First-principles data

[GGA-PBEsol] SiN2 [Pa-3], +2% uniaxial strain along [111] (remark: without LO-TO splitting): highest zone-center phonon = 1012 cm⁻¹
[GGA-PBEsol] Zn3Se2O [Cmc21]: volume = 18.1 Å³ per atom
[GW (G₀W₀@r2SCAN)] AlB4N5 [I-4m2], -1% axial strain in the [110] direction: calculated band gap = 4.69 eV
[GGA-PBEsol] Zn2ScNO2 [Cmc21], cell parameters taken from Zn2GaNO2 (remark: without LO-TO splitting): highest zone-center phonon = 656 cm⁻¹
[HSE] MnPbAl2 [I4/mmm] (remark: without LO-TO splitting): highest zone-center phonon = 201 cm⁻¹
[rev-vdW-DF2+SOC] Mn2SnS4 [Cmmm], +2.25% shear, axes [010] and [100]: magnetic moment = 0.00 μB per atom
[SCAN] KAlSe2 [R-3m]: hole mass (harmonic mean over directions) = 0.562 m_e
[r²SCAN] CoGa2 [P4/mmm], -1% biaxial strain in the (110) plane: strain normal to the (110) plane = 1.018 %